Calculated properties

PBEsol run on InAl3As4 [Cm], (010) facet, 6.1 Å film finished: specific surface energy = 0.70 J/m2
r²SCAN run on Li2TiF6 [P42/mnm], (001) surface, 4.5 Å film finished: specific surface energy = 0.34 J/m2
r2SCAN+rVV10 run on Ni3Ga4 [C2/m], (001) facet, 4.6 Å film finished: specific surface energy = 1.49 J/m2
PBEsol run on low cristobalite (SiO2), (100) facet, 7.6 Å film finished: specific surface energy = 0.49 J/m2 [lab value: SiO2 (amorphous): mean surface energy 0.26 J/m² (296 K, total surface energy (enthalpy), heat of solution)]
PBE run on NiCu6 [C2/m], (001) facet, 7.6 Å film finished: specific surface energy = 1.58 J/m2
SevenNet-0 (machine-learned potential) run on Al2CS [R3m], (11-20) facet, 10.4 Å film finished: specific surface energy = 0.88 J/m2
SevenNet-0 (machine-learned potential) run on RuNiGeSi [P21], (001) surface, 14.1 Å film finished: specific surface energy = 1.06 J/m2
PBE run on Ca3Cu2O4Cl2 [I4/mmm], (101) surface, 3.8 Å film finished: specific surface energy = 0.69 J/m2
SevenNet-l3i5 (machine-learned potential) run on W, (111) facet, 4.6 Å film finished: specific surface energy = 6.07 J/m2 [lab value: W (Im-3m): mean surface energy 2.8 J/m² (crystal-vapor)]
PET-OMat-S (machine-learned potential) run on TaVH [Cm], (010) facet, 4.8 Å film finished: specific surface energy = 2.32 J/m2
WC run on TeSe [P4/mmm], (110) facet, 17.2 Å film (remark: doubtful: it includes the strain energy of another functional's geometry) finished: specific surface energy = 0.23 J/m2
r²SCAN run on Te [P3121], (0001) facet, 8.0 Å film finished: specific surface energy = 0.57 J/m2